Simulation summary

Task: estimate the DFT-r2SCAN result for a C interstitial in cubic diamond (C) (total magnetization (μB): 0 for q = 0, 1 for q = -1) (remark: the spin is unsure; may be a broken-symmetry spin state; this method missed its lab check).
Answer: (-1/0) charge transition level above the VBM 3.69 eV and (-1/0) charge transition level below the CBM 0.67 eV

Task: estimate the TASK on r2SCAN+rVV10 geometries result for a w-Al0.67Sc0.33N(0001) capacitor (Mo(110) electrodes, shorted, V = 0) (8 cation planes thick, ordered alloy with zigzag chains of the rarer cation, bcc Mo strained to fit the film, abrupt single-domain model, with 1/3 N removed and 1/3 O added for each outermost cation at its top interface, polarized toward the top interface) (remark: the same calculation in HSE06 missed its lab check).
Answer: conduction-band offset from the electrode Fermi level (P away from the interface) 1.34 eV, electron barrier Φe at the interface with positive bound polarization charge 1.16 eV, p-type Schottky barrier with polarisation pointing away from the interface 2.58 eV and p-type SBH (polarization into the interface) 2.76 eV

Q: What does HSE06 on r2SCAN geometries give for an O atom (bonded to 3 Ga at 1.87 to 2.09 Å) in amorphous Ga-Zn oxide (Ga:Zn = 2:1) (defect-free, quenched sample 6) (remark: such values missed their lab check; a learned potential made the glass)?
A: The ¹⁷O C_Q is 5.25 MHz.

Task: estimate the LAK on r2SCAN geometries result for an O atom (bonded to 2 Ga and 1 Zn; to 3 Ga and 1 Zn without the defect; 3.47 Å from the defect) at an O vacancy with one H 3.3 Å away (charge -1; as H on metal; the missing O was bonded to 2 Ga and 1 Zn; the metals nearest to the vacant site are In at 1.5 Å, Ga at 1.8 Å, Zn at 2.1 Å, In at 3.2 Å and Ga at 3.3 Å) in amorphous mixed oxide of indium, gallium and zinc in the atomic proportions 1:2:1 (remark: such values missed their lab check; a learned potential made the glass; metals trap two of the electrons, and in HSE06 such forms are almost never as stable as charge +1).
Answer: ¹⁷O C_Q 3.82 MHz